Calculated properties

* ZrF4 (β polymorph), (100) surface, top Zr atom (originally bonded to 6 F) carrying 2 NH2 (the surface has 2 F fewer), simulation cell with a 1.54 nm² cross-section parallel to the surface: r²SCAN+rVV10 (remark: a state may be metastable) Zr Bader charge 2.79 e, Q_Bader(ligands, total) -1.12 e, Zr atom outward displacement 0.04 Å, shortest Zr–surface bond length 2.08 Å, number of bonds still linking the Zr atom to the surface 3
* bare m-ZrO2(-111) surface, top Zr atom (originally bonded to 6 O) carrying 2 CH3COO (the surface has 2 H on its O atoms), simulation cell with a 1.33 nm² cross-section parallel to the surface: r²SCAN+rVV10 (remark: a state may be metastable) Zr Bader charge 2.71 e, Q_Bader(ligands, total) -1.50 e, Zr atom outward displacement 0.01 Å, shortest Zr–surface bond length 2.08 Å, number of bonds still linking the Zr atom to the surface 5
* ZrF4 (β polymorph), (100) surface, top Zr atom (originally bonded to 6 F) carrying 2 CH3 (the surface has 2 F fewer), simulation cell with a 1.54 nm² cross-section parallel to the surface: r²SCAN+rVV10 Zr Bader charge 2.59 e, Q_Bader(ligands, total) -0.97 e, Zr atom outward displacement 0.15 Å, shortest Zr–surface bond length 2.15 Å, number of bonds still linking the Zr atom to the surface 5